Computed values

According to GGA-PBEsol, a (010) slab of orthorhombic AgHgSI (space group P2$_{1}$2$_{1}$2$_{1}$) (7.6 Å thick film) has an electron affinity (EA) of 4.05 eV.
According to HSE, a (110) slab of orthorhombic YSO (space group Cmce) (10.2 Å thick film) has a VBM depth below vacuum of 4.72 eV.
At the GGA-PBEsol level, a neutral missing N atom (site 7 of 8) in monoclinic SnGeSi$_{4}$N$_{8}$ (space group Pm) (28-site supercell, all Δμ = 0 relative to the elemental phases) shows a defect formation enthalpy ΔH$_{f}$ of 1.74 eV.
According to revTPSS, a neutral Ti vacancy (12-fold site) in Ti5Te4 (space group I4/m) (27-atom cell, Ti-rich) (remark: doubtful: it includes the strain energy of another functional's geometry) has a defect formation enthalpy ΔH$_{f}$ of 2.18 eV.